DFT results

MgIn2SiO6 [R-3] | HSE06 | computed Eg 3.8 eV
Hf3RuRh2 [P4/mmm] | PBEsol+DMFT | computed Eg 0.0 eV
Au2ZnSiS3Se [Cm] | r2SCANh | computed Eg 1.9 eV
V2NbCu3 [P4/mmm], using the V2NbIr3 cell parameters | HSEsol | computed Eg 0.0 eV
AuAgCl6 [P312], at p = 1.5 GPa | r2SCAN | computed Eg 0.2 eV
ZnSn2O5 [C2/c], using the ZnGe2O5 cell parameters | HSE06 | computed Eg 3.4 eV
Nb6FeBi2 [P-62m], biaxial ε∥ = -1.5%, (11-20) plane | HSE06 | computed Eg 0.0 eV
Na3InCl6 [R3], at p = 1 GPa | r2SCAN+SOC | computed Eg 4.4 eV
SnO [I4/m], biaxial ε∥ = -2.4%, (100) plane | HSE06 | computed Eg 1.3 eV; vs experimental value: unstrained SnO (P4/nmm): band gap 0.7 eV (indirect, approximate)
Cu2MgGeS2Se2 [C2] | HSE12 | computed Eg 2.1 eV
CaSiF6 [R-3], uniaxially strained by -1% along [0001] | LDA | computed Eg 7.2 eV
LaNiSb2 [P4/nmm] | HSE06 | computed Eg 0.0 eV
hexagonal SrNiO3 [P63/mmc], +0.8% biaxial strain in the (11-20) plane | DD-RSH-CAM | computed Eg 4.2 eV
Ag7In [Fm-3m] | N12-SX | computed Eg 0.0 eV
U2Cu2In [P4/mbm] | PBEsol (remark: not the ground state) | computed Eg 0.0 eV
Ba2TiSnO6 [P4/mmm], using the Ba2ZrSnO6 cell parameters | PBE0 | computed Eg 3.5 eV